La₂GeCl₂ in R3̄m, under biaxial strain of +0.8% in the (0001) plane; rev-vdW-DF2; hole mass (harmonic mean over directions) 0.814 m_e; energy relative to the unstrained cell 0.925 meV/atom; mean in-plane stress, positive in tension 0.663 GPa
Ge₃Cl₈ in F4̄3c, under 4 GPa pressure; PBEsol+D3(BJ); hole mass (harmonic mean over directions) 4.859 m_e
PbSrPBr in R3m, uniaxially strained by +1.5% along [11̄00], zero transverse strain; vdW-DF-cx; hole mass (harmonic mean over directions) 0.758 m_e
KAlS₂ in C2; DFT-PBEsol (remark: doubtful); hole mass (harmonic mean over directions) 2.375 m_e
Ba2Bi2O5 in P21/c, at 1.5 GPa; DFT-PBEsol; hole mass (harmonic mean over directions) 1.310 m_e
BeIn₂SiN₄ in I4̄2m; mBJ (remark: doubtful); hole mass (harmonic mean over directions) 0.573 m_e
α-B in R3̄m, under biaxial strain of +2.4% in the (112̄0) plane; DFT-PBEsol; hole mass (harmonic mean over directions) 0.289 m_e; energy relative to the unstrained cell 12.07 meV/atom; mean in-plane stress, positive in tension 12.55 GPa [observed: unstrained B (β-rhombohedral, R-3m): hole mass 1.8 m_e]
SrAuO2 in C2/m; DFT-HSE06 (remark: doubtful: the k-points may have missed a band edge, or a crossing of bands); hole mass (harmonic mean over directions) 1.437 m_e
Cu₄CdHgBr₈ in Amm2; DFT (LDA); hole mass (harmonic mean over directions) 0.526 m_e
ordered Cs₀.₅K₂.₅As in P3m1; SCAN+rVV10 (remark: doubtful); hole mass (harmonic mean over directions) 1.912 m_e
CS₂ in Cmce; DFT (LDA) (remark: doubtful: it relaxed to a cell whose proportions differ from the given one's by over 8%); hole mass (harmonic mean over directions) 0.904 m_e
GdOH in R3̄m, under biaxial strain of +1.5% in the (0001) plane; DFT-PBEsol; hole mass (harmonic mean over directions) 0.775 m_e; largest spin moment on one atom 6.777 μB; energy relative to the unstrained cell 4.127 meV/atom; mean in-plane stress, positive in tension 3.597 GPa